Task: estimate the DFT-r2SCAN result for substitutional cobalt on the hafnium site in m-hafnium dioxide (net spin moment: 4 μB for charge -1, 3 μB for charge -2) (remark: such values missed their lab check).
Answer: full width at half maximum of the emission band at 0 K for electron capture at charge -1 0.51 eV

Q: What does scalar-relativistic r2SCAN give for an isolated pair of neutral Ar and Kr atoms (lowest electronic state found, relative to the separate atoms) (remark: this method missed its lab check on noble gases' repulsion below 80 eV)?
A: The V(r = 1.8 Å) is 11.40 eV, the V(r = 2 Å) is 6.207 eV, the V(r = 2.2 Å) is 3.289 eV, the V(r = 2.4 Å) is 1.695 eV, the V(r = 2.6 Å) is 0.846 eV and the V(r = 2.8 Å) is 0.406 eV.

Q: What does LAK on r2SCAN geometries give for a Ga atom (bonded to 4 O; 3.09 Å from the defect) at an O vacancy (charge +2; the missing O was bonded to 3 In and 1 Zn; nearest metals Zn at 2.1 Å, In at 2.2 Å, In at 2.8 Å, In at 2.9 Å and Ga at 3.1 Å) in a-InGaZnO (In:Ga:Zn = 2:1:1) (remark: such values missed their lab check; a learned potential made the glass; includes a lasting rearrangement of the glass)?
A: The ⁷¹Ga C_Q is 14.1 MHz.

Q: What does rev-vdW-DF2 give for the loss of one H atom from adsorbed CNH to the Ru(10-15) surface, leaving CN* and H*?
A: The stretched N-H bond length in the TS geometry (bond breaking) is 1.46 angstrom, the abs(ν_imag) at the TS, rigid slab is 1204 cm-1, the q_Bader(ads) at the TS is -0.87 e and the ZPE correction to E_a,fwd is -0.17 eV.